First-principles data

GeSc2STe3 (R3m, #160), (0001) in-plane biaxial strain of -1% by rVV10 → volume per atom 27 A^3/atom
MnVCo6Ga4 (C2/m) by r²SCAN+rVV10 (remark: doubtful) → volume per atom 12 A^3/atom
Y2Lu2O (P4/mmm, #123) by PBEsol → 300 K lattice-scattering resistivity in the basal plane 51.69 μΩ cm, e-ph resistivity at room temperature (I ∥ c) 55.88 μΩ cm, electron-phonon coupling constant λ 0.575, 300 K electron mean free path 2.677 nm
Cu2Ag3 (C2/m, #12) by r2SCAN → density 9.950 g cm⁻³, mean nearest-neighbour distance 2.704 Å, unit-cell edge length a 8.843 Å, unit-cell edge length b 3.834 Å, lattice parameter c 6.201 Å, lattice parameter β (conventional cell) 134.3 °
L12 Ni3Co (Pm-3m, #221), +2.4% biaxial (001) strain at constant perpendicular cell length by PET-OMat-S (machine-learned potential) (remark: without LO-TO splitting) → maximum zone-center phonon frequency (no LO-TO splitting) 249 cm-1
In4AsBi3 (R3m, #160) by PBEsol → density of states within about 0.2 eV of the Fermi energy 0.114 states/eV per atom, Voigt–Reuss–Hill shear modulus 15.49 GPa, Young's modulus E in the Hill approximation 41.04 GPa, stiffness matrix element C11 62.05 GPa, stiffness matrix element C12 29.18 GPa, stiffness matrix element C13 25.13 GPa
CuSnAs2 (I-42d) by optPBE-vdW → density of states within about 0.4 eV of the Fermi energy 0.484 states/eV per atom
Mg2TaAlB8 (P6/mmm) by HSE06 (remark: without LO-TO splitting) → maximum zone-center phonon frequency (no LO-TO splitting) 962 cm-1
Pt2CuB (Imma, #74) by MS-PBEl → density of states within about 0.4 eV of the Fermi energy 0.355 states/eV per atom
NaCd2InSe4 (I-42m, #121) by r2SCAN → E_f -0.9 eV atom⁻¹
Sr2CdO3 (Immm) by PBEsol (remark: doubtful: two programs disagree under PBEsol) → static εr 35
KLiTlSb (R3m, #160) by AM05 → lowest Γ-point phonon frequency excluding acoustic modes (imaginary reported as negative) 73.66 cm-1